First-principles data

According to GGA-PBEsol, orthorhombic CoCuInBi [Pmc21, No. 26] has a mean atomic volume of 17.6 Å³/atom.